Simulation summary

NiPtTe$_4$ in P2/m, monoclinic | r2SCAN+rVV10 | incompressibility 56 GPa
ordered Ba$_{0.75}$Sr$_{0.25}$Zn in P4/mmm, tetragonal | r²SCAN | ΔE$_f$ -0.16 eV atom⁻¹
SrNiRh$_2$Ga$_4$ in R$\bar{3}$m, rhombohedral | r²SCAN | shear modulus 40.4 GPa | Young modulus 105 GPa | Poisson's ratio 0.31 | calculated density 7.51 g/cm3 | bulk modulus 86.6 GPa | universal anisotropy index (5G_V/G$_R$ + K$_V$/K$_R$ − 6) 2.0
MgCoAl5 in P4/mmm | r²SCAN | Co 3d orbital occupancy per atom 8.1 | normalized first moment of the occupied Co 3d projected density of states about E$_F$ -2.03 eV | Al 3p orbital occupancy per atom 2.3 | normalized first moment of the occupied Al 3p projected density of states about E$_F$ -3.86 eV
La$_2$Rh$_3$PdGa$_4$ in P$\bar{4}$m2, tetragonal | r²SCAN | minimum Pd–Ga interatomic distance 2.51 Å | minimum Rh–Ga interatomic distance 2.51 Å | minimum La–Rh interatomic distance 3.28 Å
CsAmNb2O7 in Pmc21 | r2SCAN shifted to the HSE06 gap | theoretical optical absorption onset relative to E$_g$ 0.00 eV | absorption threshold for vertical transitions at α = 10 μm⁻¹ 2.77 eV | direct absorption coefficient at 589 nm 0.00 per μm | η$_{max}$ of an ideal 0.5 μm thick solar cell (direct transitions only) 8.0 %
Nb2V2GeSi in P4mm | r²SCAN | average Bader charge of Nb 0.88 e | average Bader charge of V 0.59 e | average Bader charge of Ge -1.47 e | average Bader charge of Si -1.47 e
Ti8C4N3 in C2/m | r²SCAN | real permittivity ε′ at 633 nm 1.9 | imaginary permittivity ε″ at 633 nm 16
MgPdSn4 in I4/mcm | r²SCAN | incompressibility 56 GPa
Nb3SeBr7 in P3m1 | r2SCAN+rVV10 | in-plane (ab) electron effective mass 8.7 m_0 | electron effective mass along c 1.3 m_0
Sc$_6$NiRu$_5$ in Immm, orthorhombic | r²SCAN | maximum ρλ over the transport axes 11.1 ×10⁻¹⁶ Ω m²
NbVO$_4$ in I4$_1$md, tetragonal | r2SCAN+U | in-plane (ab) electron effective mass 2.1 m_0 | electron effective mass along c 5.1 m_0